Computed values

Compound & Case & Method & Remark & Result \\
\hline
reaction Rh(EtCp)(cod)* → Rh(EtCp)* + cod* on Rh(211) precovered with 7.9 O per nm² & 1.78 nm² cell, cod: 1,5-cyclooctadiene & optB88-vdW//rev-vdW-DF2 & the same calculation in rev-vdW-DF2 missed its lab check on clean surfaces' barriers; the layer rearranges into a higher form than its reference, and a lower one may exist; DFT didn't follow the whole path & activation energy from the adsorbed reactant 1.64 eV; transition-state energy referenced to the vapour-phase reactant -0.20 eV \\
AlH(CH$_{3}$)$_{2}$* → Al(CH$_{3}$)$_{2}$* + H* step on a NiAl(110) slab with Al/Ni termination and 3.0 Me-amd per nm² already adsorbed & 1.64 nm² cell, Me-amd: N,N'-dimethylacetamidinate & r²SCAN+rVV10//rev-vdW-DF2 & the same calculation in rev-vdW-DF2 missed its lab check on clean surfaces' barriers & activation energy from the adsorbed reactant 0.00 eV; activation energy of the reverse reaction from the separately adsorbed products 0.62 eV; transition-state energy referenced to the vapour-phase reactant -1.43 eV \\
MoBr$_{4}$* → MoBr$_{3}$* + Br* on Mo(110) precovered with 14.3 Al/nm² & 1.12 nm² cell & optB88-vdW//rev-vdW-DF2 & the same calculation in rev-vdW-DF2 missed its lab check on clean surfaces' barriers; it may split as it lands & activation energy from the adsorbed reactant 0.14 eV \\
reaction Ru(C2H5)Cp(CO)2* → Ru(C2H5)(CO)2* + (Cp)* on Ru(0001) precovered with 5.0 O per nm² & 1.59 nm² cell & RPBE//rev-vdW-DF2 & the barrier may be too high, as the path starts above the reactants' lowest state; DFT didn't follow the whole path; the reactant is unbound in this method, so this means little & activation energy from the adsorbed reactant 1.16 eV \\
dissociation step *Ir(CH$_{2}$CHCH$_{2}$)$_{3}$ → *Ir(CH$_{2}$CHCH$_{2}$)$_{2}$ + *CH$_{2}$CHCH$_{2}$ on O/Ir(111) with 5.0 O atoms per nm² already on the surface & 1.61 nm² cell & RPBE//rev-vdW-DF2 & DFT didn't follow the whole path; the reactant is unbound in this method, so this means little & activation energy from the adsorbed reactant 0.39 eV \\